Simulation summary

compound; symmetry; case; functional; remark; result
Al2La8Sb2SeS3; C2/m; -; r²SCAN; -; theoretical Eg 0.0 eV
lithia (100); P42/mnm; 10.7 Å slab; LDA; doubtful: it includes the strain energy of another functional's geometry; γ_surf 1.0 J/m^2
Ga3CuAs2Te2; P-4m2; -; HSE06; -; "lattice constant a 4.113 angstrom; c-axis lattice parameter 11.84 angstrom; crystal density 5.621 g/cc; mean distance to the closest neighbouring atom 2.507 angstrom; average distance between As and its 4 nearest neighbours 2.479 angstrom"
MoNb2Zr3N6; P3m1; Ti atom occupying a Nb lattice site (site 2 of 2), 1 out of 8; r²SCAN; -; "lattice constant a 3.053 angstrom; c-axis lattice parameter 16.58 angstrom; ⟨d⟩ from the doped site to its 6 NNs 2.209 angstrom; ΔV_atom/V_atom -0.392 %"
Sn2In3CoCa3; P-62m; -; LDA; -; density of states within about 0.4 eV of the Fermi energy 0.534 states/eV per atom
RhIrLaSb2 (100); P4/nmm; 6.8 Å slab; vdW-DF-cx; -; work function 3.9 eV
LaCr2P2; I4/mmm; (101) surface, 7.1 Å film; PBEsol; -; net magnetization 0.5 μB per atom
HfWTe2S2; Cm; -; rSCAN; doubtful: it includes the strain energy of another functional's geometry; formation energy from the elements -0.7 eV/atom
La3Au4Sn2; C2/m; (010) surface, 9.4 Å film; PBEsol; -; density of states within about 0.2 eV of the Fermi energy 0.583 states/eV per atom
Al9CuAgPt; P4mm; Zn atom occupying an Al lattice site (site 9 of 9), 1 out of 36; r2SCAN+rVV10; -; density of states within about 0.4 eV of the Fermi energy 0.280 states/eV per atom
Zr2HfAl4C6; R-3m; -; PBEsol; doubtful; density of states within about 0.4 eV of the Fermi energy 0.143 states/eV per atom
VTa2HfC3; R3m; neutral vacant Ta site (site 1 of 2), periodic cell with 28 atoms; HISS; -; density of states within about 0.4 eV of the Fermi energy 0.264 states/eV per atom